DFT results

optB88-vdW//rev-vdW-DF2 run on the reaction SiH4* + F* → SiH3* + HF* on Mo(110) precovered with 10.7 F per nm², 1.12 nm² cell (remark: the same calculation in rev-vdW-DF2 missed its lab check on clean surfaces' barriers; an adsorbed state may be short-lived; the layer rearranges into a higher form than its reference, and a lower one may exist; the layer has a lower arrangement that the search missed; the barrier may be too high, as the path starts above the reactants' lowest state; only an estimate, as no saddle converged) finished: reverse activation barrier from the separately adsorbed products = 1.39 eV